YInN2 (C2/m, monoclinic)
functional: DFT-PBEsol
hole eff. mass (directional harmonic avg.): 0.616 m_e

Cu2InBS4 (I-4)
functional: DFT-PBEsol
remark: doubtful
hole eff. mass (directional harmonic avg.): 0.443 m_e

ordered In0.25Al0.75P0.75Sb0.25 (Pmm2, orthorhombic), +2% uniaxial strain along [001], other dimensions held
functional: rev-vdW-DF2
remark: doubtful
hole eff. mass (directional harmonic avg.): 0.233 m_e

ordered In0.625Ga0.375Se (P3m1, trigonal)
functional: PBEsol+D3(BJ)
hole eff. mass (directional harmonic avg.): 0.173 m_e

Ac2HfN2S2 (I4/mmm, tetragonal), -1.5% uniaxial strain along [001]
functional: MN15-L
hole eff. mass (directional harmonic avg.): 0.391 m_e

Na3VSSe3 (R3m, rhombohedral)
functional: DFT-r2SCAN
remark: doubtful
hole eff. mass (directional harmonic avg.): 4.049 m_e

Ag2AlGaS4 (I-4)
functional: PBEsol+D3
hole eff. mass (directional harmonic avg.): 0.595 m_e

Cd4MgS5 (I-4m2)
functional: DFT-r2SCAN
hole eff. mass (directional harmonic avg.): 0.464 m_e
Voigt–Reuss–Hill shear modulus: 17.83 GPa
E_Hill: 48.75 GPa
elastic modulus C11: 91.50 GPa
elastic modulus C12: 37.98 GPa

C26H10F2N4S2 (P-1, triclinic), at 3 GPa
functional: rVV10
remark: doubtful: the cell isn't fully relaxed
hole eff. mass (directional harmonic avg.): 1.313 m_e

NaKMg2BiSb (Aem2, orthorhombic)
functional: optPBE-vdW
remark: doubtful
hole eff. mass (directional harmonic avg.): 0.197 m_e

CuFeBr2I2 (C2, monoclinic)
functional: r2SCAN+rVV10
remark: doubtful
hole eff. mass (directional harmonic avg.): 1.714 m_e

KGdTe2 (R-3m, rhombohedral), +1.5% uniaxial strain along [1-100], other dimensions held
functional: DFT-PBEsol
remark: doubtful: the result may have an error that comes from the set-up or the analysis
hole eff. mass (directional harmonic avg.): 0.298 m_e

SnSSe (P63mc)
functional: TASK
hole eff. mass (directional harmonic avg.): 0.822 m_e

C2H6Se2 (P212121, orthorhombic)
functional: vdW-DF2
hole eff. mass (directional harmonic avg.): 2.507 m_e

ScOBr (C2/m, monoclinic)
functional: revTPSS
remark: doubtful
hole eff. mass (directional harmonic avg.): 1.305 m_e

ordered NaSbTe0.5Se1.5 (P1, triclinic)
functional: HLE17
hole eff. mass (directional harmonic avg.): 0.412 m_e